{"compound": "Al₂BiSbTe₄", "space_group": "P2/m", "system": "pressurized to 1 GPa", "method": "SCAN", "DOS within ~0.2 eV of E_F [states/eV per atom]": 0.450}
{"compound": "CaIr₂SiGe", "space_group": "I4mm", "system": "+2% biaxial strain in (100), no Poisson relaxation", "method": "DFT (r2SCAN)", "nearest-neighbor distance averaged over all atoms [angstrom]": 2.565, "smallest first-neighbour distance of silicon [angstrom]": 2.370, "distance from silicon to the furthest atom in its first coordination sphere [angstrom]": 2.657}
{"compound": "CsZn4BiAs2", "space_group": "P4/mmm", "system": "at 2 GPa", "method": "DFT (r2SCAN)", "remark": "without LO-TO splitting", "top zone-centre optical mode [cm-1]": 221}
{"compound": "Ag₂SiSe₃", "space_group": "Imm2", "method": "SevenNet-l3i5 (machine-learned potential)", "mean atomic volume [Å^3/atom]": 25.5}
{"compound": "Y₂CuNi", "space_group": "P4/mmm", "method": "HSE12", "frequency of the lowest Γ-point optical mode (negative values denote imaginary frequencies) [cm-1]": 79.54}
{"compound": "SrB₂PtO₆", "space_group": "R3̄", "system": "+1% biaxial strain parallel to (112̄0)", "method": "DFT (PBEsol)", "frequency of the lowest Γ-point optical mode (negative values denote imaginary frequencies) [cm-1]": 113.6, "relative permittivity ε_r (electronic contribution, averaged over directions)": 4.488, "n_∞ (orientational average)": 2.119}
{"compound": "Al₂TeSe₄", "space_group": "I4/m", "system": "-3% strain along the [110] axis, no transverse cell relaxation", "method": "DFT (r2SCAN)", "nearest-neighbor distance averaged over all atoms [angstrom]": 2.470, "smallest first-neighbour distance of tellurium [angstrom]": 2.830, "distance from tellurium to the furthest atom in its first coordination sphere [angstrom]": 2.837}
{"compound": "CuAsSe", "space_group": "Pnma", "method": "PET-OMat-S (machine-learned potential)", "lattice thermal conductivity at 300 K, averaged over x, y and z [W/mK]": 5.382, "mean κ_lat of the monoisotopic crystal at T = 300 K [W/mK]": 5.427}
{"compound": "KAgGeCl₆", "space_group": "F4̄3m", "method": "DFT (r2SCAN)", "frequency of the lowest Γ-point optical mode (negative values denote imaginary frequencies) [cm-1]": -93.17}
{"compound": "Cs2HgGeS4", "space_group": "C2", "method": "DFT (PBEsol)", "Θ_D (elastic) [K]": 139.7}
{"compound": "Ag₄Sn₂S₂Te₃Se", "space_group": "P1", "method": "DFT (PBEsol)", "a-axis length [angstrom]": 7.000, "b [angstrom]": 7.391, "c-axis length [angstrom]": 7.484, "crystal density [g cm⁻³]": 5.866, "nearest-neighbor distance averaged over all atoms [angstrom]": 2.558}
{"compound": "AgLi₄NBr₂", "space_group": "R3̄m", "method": "hybrid DFT (HSE06)", "remark": "without LO-TO splitting", "top zone-centre optical mode [cm-1]": 678}